DFT results

beta-iron monoboride [Pnma], ε_biax = +2% in the (001) plane by PBE => net magnetic moment 0.60 μB/atom; vs experimental value: unstrained FeB (FeB type, Pnma): saturation moment per atom = 0.56 μB (bulk magnetic measurements)
trigonal Ge2VSbTe5 [P3m1] by LDA => net magnetic moment 0.23 μB/atom
cubic CuZr [Pm-3m], ε_biax = -3% in the (111) plane by revPBE => net magnetic moment 0.18 μB/atom
orthorhombic NaLiMn2S4 [Pmm2] by PBE (remark: not the ground state) => net magnetic moment 0.99 μB/atom
monoclinic tricobalt tetraselenide by PBEsol => net magnetic moment 0.04 μB/atom
orthorhombic Fe3Mn5Pt8 [Amm2] by PBEsol (remark: not the ground state) => net magnetic moment 1.89 μB/atom
Cr2PI [Pmn21], -1% uniaxial strain along [001] by PBE => net magnetic moment 0.00 μB/atom
tetragonal Sr3HfMn2O9 [P4mm], ε_biax = -2.25% in the (001) plane by PBEsol => net magnetic moment 0.01 μB/atom